{"compound": "isolated slab with 8 metal-atom layers built from bulk P42/nmc ZrO2 in the (112) orientation", "system": "indices based on a 3.6 × 3.6 × 5.2 Å unit cell, Cl substituted for 1 O per 37 Å² on each face, 2 Cl per O removed", "method": "r2SCAN+rVV10", "remark": "not checked against measurements; the bare film is only metastable; it may have no barrier to the lower form; only metastable", "reaction energy relative to the bare film per O replaced by 2 Cl, consuming HCl and releasing H2O (negative if favorable) [eV]": -2.827, "shift in bulk-based ionization potential from the bare-slab value (averaged over both surfaces) [eV]": 2.07}